HSE06 + SOC gives the ZnTe/MgS0.25Se0.75 heterojunction, coherently strained to (001)-oriented MgSe an electron barrier from the first layer into the second of -0.398 eV, a hole barrier from the first layer into the second of 1.958 eV, a theoretical first layer's gap of 2.019 eV and a theoretical second layer's gap of 3.580 eV.

HSE06 + SOC gives the In0.75Al0.25P/In0.4375Ga0.5625As heterojunction, coherently strained to (001)-oriented In0.75Al0.25P an electron barrier from the first layer into the second of -0.588 eV, a hole barrier from the first layer into the second of -0.635 eV, a theoretical first layer's gap of 1.963 eV and a theoretical second layer's gap of 0.739 eV.

HSE06 + SOC gives the MgS0.25Se0.75/Hg0.125Zn0.3125Mg0.5625Se heterojunction, coherently strained to (110)-oriented InP an electron barrier from the first layer into the second of -0.597 eV, a hole barrier from the first layer into the second of -0.631 eV, a theoretical first layer's gap of 3.614 eV and a theoretical second layer's gap of 2.386 eV.

HSE06 + SOC predicts that the Hg0.4375Zn0.5625Se/GaAs0.5625Sb0.4375 heterojunction, coherently strained to (110)-oriented AlAs0.625Sb0.375 (remark: this method failed a lab check: barrier for electrons) has an electron barrier from the first layer into the second of 0.611 eV.

a dielectric-dependent hybrid + SOC predicts that β-Al0.75Ga1.25O3/β-Al1.5In0.5O3 on β-Al0.75Ga1.25O3(−201) has an electron barrier from the first layer into the second of 0.305 eV, a theoretical first layer's gap of 5.946 eV and a theoretical second layer's gap of 6.091 eV.

HSE06 + SOC gives the Si0.0625Ge0.9375/Si0.5625Ge0.4375 heterojunction, coherently strained to (001)-oriented Ge an electron barrier from the first layer into the second of -0.399 eV, a hole barrier from the first layer into the second of 0.278 eV, a theoretical first layer's gap of 0.760 eV and a theoretical second layer's gap of 0.640 eV.

a dielectric-dependent hybrid + SOC gives the AgTa0.75Nb0.25O3/KTaO3 heterojunction, coherently strained to (001)-oriented K0.5Na0.5Nb0.5Sb0.5O3 (remark: this method failed a lab check: barrier for electrons) an electron barrier from the first layer into the second of 0.129 eV.

HSE06 + SOC predicts that the AlSb/Al0.125Ga0.875Sb heterojunction, coherently strained to (001)-oriented GaSb has an electron barrier from the first layer into the second of -0.352 eV, a hole barrier from the first layer into the second of -0.387 eV, a theoretical first layer's gap of 1.456 eV and a theoretical second layer's gap of 0.716 eV.

HSE06 + SOC predicts that the InP/Hg0.5Mg0.5S0.875Se0.125 heterojunction, coherently strained to (110)-oriented InP (remark: this method failed a lab check: barrier for electrons) has an electron barrier from the first layer into the second of -0.204 eV.

HSE06 + SOC predicts that the ZnS0.5Te0.5/MgS0.875Te0.125 heterojunction, coherently strained to (001)-oriented ZnSe has an electron barrier from the first layer into the second of 0.104 eV, a hole barrier from the first layer into the second of 1.144 eV, a theoretical first layer's gap of 2.149 eV and a theoretical second layer's gap of 3.397 eV.

HSE06 + SOC predicts that the In0.0625Ga0.9375Sb/In0.875Ga0.125As heterojunction, coherently strained to (001)-oriented InAs has an electron barrier from the first layer into the second of -0.849 eV, a hole barrier from the first layer into the second of 0.589 eV, a theoretical first layer's gap of 0.516 eV and a theoretical second layer's gap of 0.256 eV.

HSE06 + SOC predicts that the In0.1875Al0.8125N/In0.0625Ga0.9375N heterojunction, coherently strained to (0001)-oriented ZnO has an electron barrier from the first layer into the second of -0.535 eV, a theoretical first layer's gap of 3.665 eV and a theoretical second layer's gap of 2.900 eV.

a dielectric-dependent hybrid + SOC gives the LaScO3/KTa0.75Sb0.25O3 heterojunction, coherently strained to (001)-oriented SrHfO3 (remark: this method failed a lab check: barrier for electrons) an electron barrier from the first layer into the second of -2.406 eV.

HSE06 + SOC gives the AlAs0.6875P0.3125/Al0.1875Ga0.8125As heterojunction, coherently strained to (001)-oriented Al0.375Ga0.625As an electron barrier from the first layer into the second of 0.179 eV, a hole barrier from the first layer into the second of -0.575 eV, a theoretical first layer's gap of 1.922 eV and a theoretical second layer's gap of 1.526 eV.

a dielectric-dependent hybrid + SOC gives the SrZrO3/Ca0.5Pb0.5HfO3 heterojunction, coherently strained to (001)-oriented SrZrO3 (remark: this method failed a lab check: barrier for electrons) an electron barrier from the first layer into the second of -0.124 eV.

HSE06 + SOC gives the In0.1875Ga0.8125P/Al0.5Ga0.5P heterojunction, coherently strained to (001)-oriented Al0.5Ga0.5P an electron barrier from the first layer into the second of -0.248 eV, a hole barrier from the first layer into the second of 0.380 eV, a theoretical first layer's gap of 2.101 eV and a theoretical second layer's gap of 2.233 eV.

HSE06 + SOC predicts that the In0.125Al0.875P/AlAs heterojunction, coherently strained to (110)-oriented GaAs has an electron barrier from the first layer into the second of 0.177 eV, a hole barrier from the first layer into the second of -0.298 eV, a theoretical first layer's gap of 2.090 eV and a theoretical second layer's gap of 1.969 eV.

HSE06 + SOC predicts that In0.125Ga0.875N/Al0.5Ga0.5N on GaN(0001) has an electron barrier from the first layer into the second of 0.907 eV, a theoretical first layer's gap of 2.746 eV and a theoretical second layer's gap of 4.121 eV.

HSE06 + SOC predicts that Hg0.6875Cd0.3125Se0.1875Te0.8125/CdTe on CdS0.0625Te0.9375(110) (remark: a layer has next to no gap) has an electron barrier from the first layer into the second of 1.007 eV, a hole barrier from the first layer into the second of 0.215 eV, a theoretical first layer's gap of 0.043 eV and a theoretical second layer's gap of 1.265 eV.

a dielectric-dependent hybrid + SOC gives SrZrO3/Ba0.5Sr0.5Zr0.25Hf0.75O3 on SrZrO3(001) (remark: this method failed a lab check: barrier for electrons) an electron barrier from the first layer into the second of -0.018 eV.

a dielectric-dependent hybrid + SOC predicts that KTa0.75Nb0.25O3/LaAl0.25In0.75O3 on LaAl0.25In0.75O3(001) (remark: this method failed a lab check: barrier for electrons) has an electron barrier from the first layer into the second of 1.932 eV.

HSE06 + SOC predicts that Hg0.625Mg0.375Te/Zn0.3125Cd0.6875Te on CdTe(001) has an electron barrier from the first layer into the second of 0.478 eV, a hole barrier from the first layer into the second of 0.042 eV, a theoretical first layer's gap of 0.767 eV and a theoretical second layer's gap of 1.288 eV.

HSE06 + SOC gives the ZnTe/In0.375Al0.625P0.25Sb0.75 heterojunction, coherently strained to (110)-oriented GaSb (remark: this method failed a lab check: barrier for electrons) an electron barrier from the first layer into the second of -0.212 eV.

a dielectric-dependent hybrid + SOC gives the β-Ga2O3/β-Al1.25Ga0.75O3 heterojunction, coherently strained to (−201)-oriented β-Al0.25Ga1.75O3 an electron barrier from the first layer into the second of 1.054 eV, a theoretical first layer's gap of 5.118 eV and a theoretical second layer's gap of 6.442 eV.

HSE06 + SOC gives the AlAs/GaAs0.8125Sb0.1875 heterojunction, coherently strained to (001)-oriented In0.625Ga0.375P an electron barrier from the first layer into the second of -0.162 eV, a hole barrier from the first layer into the second of -0.805 eV, a theoretical first layer's gap of 1.916 eV and a theoretical second layer's gap of 0.950 eV.

HSE06 + SOC gives the Hg0.0625Mg0.9375S0.875Se0.125/Cd0.375Mg0.625S0.75Se0.25 heterojunction, coherently strained to (001)-oriented ZnSe an electron barrier from the first layer into the second of -0.254 eV, a hole barrier from the first layer into the second of -0.331 eV, a theoretical first layer's gap of 3.585 eV and a theoretical second layer's gap of 3.000 eV.

HSE06 + SOC predicts that the CdS/MgSe heterojunction, coherently strained to (001)-oriented InP has an electron barrier from the first layer into the second of 1.232 eV, a hole barrier from the first layer into the second of 0.200 eV, a theoretical first layer's gap of 2.092 eV and a theoretical second layer's gap of 3.524 eV.

a dielectric-dependent hybrid + SOC predicts that the β-Al0.75Ga1.25O3/β-Al0.5Ga1.5O3 heterojunction, coherently strained to (010)-oriented β-Ga2O3 has an electron barrier from the first layer into the second of -0.279 eV, a theoretical first layer's gap of 5.781 eV and a theoretical second layer's gap of 5.440 eV.

HSE06 + SOC gives Hg0.25Zn0.75S0.0625Te0.9375/ZnTe on ZnTe(001) an electron barrier from the first layer into the second of 0.620 eV, a hole barrier from the first layer into the second of 0.147 eV, a theoretical first layer's gap of 1.222 eV and a theoretical second layer's gap of 1.989 eV.

HSE06 + SOC predicts that the AlP0.25Sb0.75/InP0.9375Sb0.0625 heterojunction, coherently strained to (110)-oriented InP has an electron barrier from the first layer into the second of -0.430 eV, a hole barrier from the first layer into the second of 0.444 eV, a theoretical first layer's gap of 1.117 eV and a theoretical second layer's gap of 1.131 eV.

HSE06 + SOC predicts that the Ge/Si0.75Ge0.25 heterojunction, coherently strained to (110)-oriented Si0.75Ge0.25 has an electron barrier from the first layer into the second of -0.204 eV, a hole barrier from the first layer into the second of 0.807 eV, a theoretical first layer's gap of 0.432 eV and a theoretical second layer's gap of 1.035 eV.

HSE06 + SOC gives the Si0.375Ge0.625/Ge heterojunction, coherently strained to (001)-oriented Si an electron barrier from the first layer into the second of 0.169 eV, a hole barrier from the first layer into the second of -0.406 eV, a theoretical first layer's gap of 0.693 eV and a theoretical second layer's gap of 0.455 eV.